We ran r²SCAN+rVV10 on PtSeTe [P3m1, trigonal] (P3m1 chemical order, 100% hetero-pairs) (remark: doubtful: it includes the strain energy of another functional's geometry) and found that its total energy minus that of the P-3m1 configuration in which 50% of pairs are unlike is -14.95 meV/atom.